Computed values

crystal; space group; case; method; result
MgYPd5As2; P4/mmm; -; MACE-MPA-0 (machine-learned potential); formation energy per atom -0.73 eV per atom
CoPtSe₄; P2/m; nanosheet, 1 ML; LDA; N(E) within ~0.2 eV of EF 0.940 states/eV per atom
La3PbC; R-3m; Al substituting for Pb, 1 in 7; r²SCAN; ΔE_sub 1.31 eV
PtTe; P6₃/mmc; Li dopant on a Pt site (Li_Pt), 1 out of 16; GGA-PBEsol; N(E) within ~0.4 eV of EF 0.523 states/eV per atom
Ti3CrN4; Cmmm; -; GGA-PBEsol; net magnetization 0.14 μ_B/atom
MgCdZn₂O₄; Pmm2; neutral vacant Zn site (Va_Zn), pure-element reservoirs, 32-atom supercell; SevenNet-l3i5 (machine-learned potential); formation energy 5.15 eV
Cs₄HClBr₂; P2/m; S dopant on a Cl site (S_Cl), 1 out of 4; HSE; ΔE_sub 3.26 eV
In₃AlAs₄; Cm; Ti dopant on an Al site (Ti_Al) (site 2 of 2), 1 out of 6; HSE; "a 7.361 Å; lattice parameter b 4.256 Å; unit-cell edge length c 27.80 Å; mean distance between the dopant and its 4 nearest neighbours 2.586 Å; relative change in mean atomic volume 0.404 %"